{"formula": "Sn2Te3", "sg": "R-3m", "xc": "Eliashberg theory (on r²SCAN's linear response, with PBEsol's spin-orbit correction)", "coherence length ξ of the defect-free superconductor from r2SCAN, with any correction for spin-orbit interaction [nm]": 130, "electron–phonon coupling constant times mean square phonon energy (r2SCAN, including any spin–orbit correction) [meV²]": 59, "Allen-Dynes logarithmic average frequency ωln (r2SCAN, any SOC correction included) [meV]": 6.4}
{"formula": "La2YTa3O12", "sg": "C2/c", "xc": "r2SCAN", "average volume per atom [A^3/atom]": 13.3}
{"formula": "KHfSb", "sg": "P4/nmm", "xc": "r2SCAN", "ΔHf [eV per atom]": -0.43}
{"formula": "GaZr2TaO8(211)", "sg": "P-1", "xc": "r2SCAN", "surface energy γ [J/m²]": 0.92}
{"formula": "Ag4Hg3ZnAu4O16", "sg": "P-4", "xc": "r²SCAN+rVV10", "ΔHf [eV per atom]": -0.34}
{"formula": "Hf(CN2)2", "sg": "Fddd", "xc": "r²SCAN+rVV10", "shear modulus [GPa]": 80, "Young's modulus E [GPa]": 207}
{"formula": "Zn3TeS2", "sg": "Cc", "xc": "Boltzmann equation in r²SCAN", "ratio of coherence conductivity κc to total lattice thermal conductivity κL at 300 K (BTE with the r2SCAN functional) [%]": 1.07, "lattice thermal conductivity anisotropy ratio κ_max/κ_min at 300 K (BTE, r2SCAN)": 1.18, "lowest principal lattice thermal conductivity at 300 K from the phonon Boltzmann equation with r2SCAN force constants [W/m·K]": 12.56, "mean phonon Γ/ω at 300 K (r2SCAN BTE) [%]": 1.69, "orientation-averaged phonon thermal conductivity at 300 K from r²SCAN Boltzmann transport calculations [W/m·K]": 13.57}
{"formula": "ε-oxovanadium(V) phosphate", "sg": "Cc", "xc": "r2SCAN", "calculated density [g/cm3]": 3.29, "energy relative to competing phases [meV atom⁻¹]": -72, "cohesive energy per atom [eV per atom]": 5.59}
{"formula": "rubidium polyphosphate", "sg": "P-421c", "case": "temperature: 300", "xc": "Boltzmann equation in r²SCAN", "average κL (r2SCAN, 300 K) [W/m·K]": 0.55, "lowest principal lattice thermal conductivity at 300 K from the phonon Boltzmann equation with r2SCAN force constants [W/m·K]": 0.48, "lattice thermal conductivity anisotropy ratio κ_max/κ_min at 300 K (BTE, r2SCAN)": 1.22, "mean phonon Γ/ω at 300 K (r2SCAN BTE) [%]": 6.90, "ratio of coherence conductivity κc to total lattice thermal conductivity κL at 300 K (BTE with the r2SCAN functional) [%]": 51.00}
{"formula": "MgZnSb4(110)", "sg": "F222", "xc": "r²SCAN+rVV10", "surface energy γ [J/m²]": 0.58}
{"formula": "Cs4Zr3Te8", "sg": "R-3m", "xc": "a learned potential, on a structure that the potential relaxed and DFT didn't", "volume of the MLFF-optimized structure without DFT optimization [A^3/atom]": 36.32, "MLFF formation energy E_form of the MLFF-optimised structure without DFT re-optimisation [eV per atom]": -1.069, "MLIP energy above competing phases (MLIP-relaxed structure, no DFT relaxation) [meV atom⁻¹]": 117}
{"formula": "CdIn2SiAs4", "sg": "I-42m", "xc": "HSE06", "theoretical direct gap Eg^dir [eV]": 0.98}
{"formula": "Lu3HfTe4", "sg": "Pm-3m", "xc": "r²SCAN+rVV10", "shear modulus [GPa]": 25, "Young's modulus E [GPa]": 68}
{"formula": "Hf2IrCuSn2", "sg": "I-42d", "case": "temperature: 600, bands: hse06, carriers: electrons, doping: 19", "xc": "phonons at Γ and the response to a field (r²SCAN)", "DC dielectric constant specified in the AMSET settings": 23.8, "effective polar phonon energy [meV]": 24}
{"formula": "NaBaHgBi", "sg": "F-43m", "xc": "r²SCAN+rVV10", "shear modulus [GPa]": 11, "Young's modulus E [GPa]": 30}
{"formula": "SrCaIn4Sb2As2", "sg": "P-3m1", "xc": "HSE06+D3", "average volume per atom [A^3/atom]": 28.7}
{"formula": "Sn4Ge25", "sg": "I-4", "xc": "r2SCAN", "ΔHf [eV per atom]": 0.07}
{"formula": "B2P2O7F2", "sg": "P1", "xc": "r2SCAN", "static εr": 4.1}
{"formula": "AgAl(AsO4)F(100)", "sg": "Pnna", "xc": "r²SCAN+rVV10", "remark": "perhaps lowered by a distortion", "surface energy γ [J/m²]": 1.03}
{"formula": "Cs2Ge2O3", "sg": "I213", "xc": "r²SCAN+rVV10", "magnetic moment per atom [μB/atom]": 0.00}
{"formula": "MgCd3Se4", "sg": "P-43m", "xc": "TASK", "theoretical bandgap energy [eV]": 2.62}
{"formula": "NaBaMgGeN3(110)", "sg": "C2/m", "xc": "r2SCAN", "surface energy γ [J/m²]": 0.72}
{"formula": "MgCd2ZnAs4", "sg": "P21", "case": "temperature: 600, bands: hse06, carriers: electrons, doping: 19", "xc": "strained cells' levels (r²SCAN, without spin-orbit coupling)", "deformation potential Ξ of the conduction band [eV]": 2.1}
{"formula": "pyrite-type magnesium ditelluride", "case": "temperature: 600, bands: hse06, doping: 21", "xc": "Boltzmann transport with scattering in proportion to the density of states (r²SCAN's bands fitted to HSE06's, with spin-orbit coupling)", "Seebeck coefficient at 600 K and an electron concentration of 10²¹ cm⁻³ with a scattering rate proportional to the density of states [uV/K]": -18, "thermoelectric power for 10²¹ holes/cm³ at 600 K assuming a relaxation time inversely proportional to the density of states [uV/K]": 65}
{"formula": "ScHf4N4", "sg": "I4/m", "xc": "r2SCAN", "average volume per atom [A^3/atom]": 12.9}
{"formula": "CaTe2", "sg": "Pa-3", "xc": "HSE06", "theoretical direct gap Eg^dir [eV]": 2.65}
{"formula": "Hf2TiIr3Zn3", "sg": "Cmcm", "xc": "r2SCAN", "incompressibility [GPa]": 181}
{"formula": "Sc2CF2", "sg": "P-3m1", "xc": "r2SCAN", "theoretical direct gap Eg^dir [eV]": 1.71}
{"formula": "Cs2NaInBi2", "sg": "Ibam", "xc": "r²SCAN+rVV10", "average volume per atom [A^3/atom]": 40.5}
{"formula": "TlCuZn2O4", "sg": "I-42m", "xc": "r2SCAN", "magnetic moment per atom [μB/atom]": 0.00}
{"formula": "HfTi5GaBiH2(112)", "sg": "P4/mmm", "xc": "PBEsol", "surface energy γ [J/m²]": 1.52}
{"formula": "HgGe5Si2SbAs", "sg": "P3m1", "xc": "r2SCAN", "calculated density [g/cm3]": 5.36, "energy relative to competing phases [meV atom⁻¹]": 63, "cohesive energy per atom [eV per atom]": 3.42}